First-principles data

monoclinic CuInSn (Cm) | LDA | ΔE<sub>f</sub>: -0.04 eV atom⁻¹